First-principles data

At the ωB97M-V//ωB97X-D3(BJ) level, gaseous Ca(OH)2 (name: dihydroxocalcium) shows a contribution of calcium 4s atomic orbitals to the molecular orbital holding the excess electron in the relaxed anion of 57 %, a proportion of the added electron's orbital lying outside the occupied shells of the free atoms at the optimized anion geometry of 41 % and a root-mean-square radius of the excess electron's orbital at the optimized anion geometry of 3.7 Å.